{"formula": "TiPtS2Se2", "sg": "C2/m", "case": "on the lattice of SnPtS2Se2", "xc": "rVV10", "density of states within about 0.2 eV of the Fermi energy [states/eV per atom]": 0.382}
{"formula": "LaO2", "sg": "C2/m", "xc": "DFT-HSE06", "lowest zone-center optical phonon frequency (negative if imaginary) [1/cm]": 102.4}
{"formula": "TaNb2N", "sg": "C2/m", "xc": "r²SCAN+rVV10", "enthalpy of formation [eV atom⁻¹]": -0.74}
{"formula": "Al5Bi3Se3", "sg": "Pmm2", "xc": "MS1", "average electron effective mass [mₑ]": 0.10}